Simulation summary

ordered Hf0.25Zr0.5Ti0.25S2 [I-42m, no. 121]
functional: HSE
calculated band-gap energy: 1.53 eV

ordered In0.875Ga0.125Te0.125Se0.875 [P3m1, no. 156]
functional: rev-vdW-DF2
volume per atom: 29.9 Å3/atom

hcp Re, +1.5% biaxial strain in the (0001) plane, other dimensions held
functional: EAM (force field)
remark: without LO-TO splitting
highest Γ-point phonon frequency: 244 cm^-1

Sc2Hf2O5Se2 [I4/mmm, no. 139], at 4 GPa
functional: r²SCAN
volume per atom: 15.5 Å3/atom

La3AlB [Pm-3m, no. 221], on the lattice of La3AlC
functional: GGA-PBE
mean nearest-neighbour distance: 2.817 Å
average nearest-neighbor distance at the 6-coordinate B site: 2.601 Å

TiTaSi4 [P21/m, no. 11], -0.5% biaxial strain in the (001) plane
functional: PET-OMAD-S (machine-learned potential)
volume per atom: 14.2 Å3/atom

TiSiO4 [F-43m, no. 216], started as F-43m
functional: PBE+U
Voigt-Reuss-Hill Poisson ratio ν_VRH: 0.395
polycrystalline longitudinal elastic wave velocity v_l: 8.754 km/s
speed of sound (shear waves, polycrystal): 3.653 km/s
elastic-constant Debye temperature T_D: 443.5 K

In2S [Pn-3m, no. 224]
functional: GGA-PBEsol
volume per atom: 41.5 Å3/atom

Hf2ZrC3 [P2/m, no. 10]
functional: revTPSS
electronic DOS in a window of about ±0.4 eV centered on the Fermi energy: 0.146 states/eV per atom

Ta4MoC5 [R-3m, no. 166], +1.5% biaxial strain in the (10-10) plane
functional: GGA-PBEsol
a: 3.114 Å
lattice parameter c: 38.76 Å
density: 13.30 g/cm³
mean nearest-neighbour distance: 2.209 Å
minimum first-shell coordination distance d_min of Ta: 2.208 Å
maximum distance from Ta to its first-shell neighbors: 2.242 Å

Cd2ZnTe3 [Imm2]
functional: r²SCAN
wavenumber of the lowest-lying optical phonon at the Brillouin zone centre (negative if imaginary): 34.53 cm^-1

W2SiGe3 [Amm2]
functional: GGA-PBEsol
electronic DOS in a window of about ±0.2 eV centered on the Fermi energy: 0.245 states/eV per atom

Pt3Ir5Si8 [Cm]
functional: PET-OMat-S (machine-learned potential)
wavenumber of the lowest-lying optical phonon at the Brillouin zone centre (negative if imaginary): 29.62 cm^-1

ordered ZnSe0.5S0.5 [P3m1, no. 156], -2% uniaxial strain along [11-20]
functional: Stillinger-Weber (force field)
volume per atom: 21.2 Å3/atom

cubic Mo4GaSe8, -0.8% biaxial strain in the (001) plane
functional: GGA-PBE
remark: doubtful: the smearing may have much effect on the result
spin polarization near the Fermi level: -29.21 %
largest local magnetic moment (spin contribution): 0.233 μ_B

LuBiSc2O6 [P4/mmm, no. 123]
functional: LDA
remark: without LO-TO splitting
highest Γ-point phonon frequency: 823 cm^-1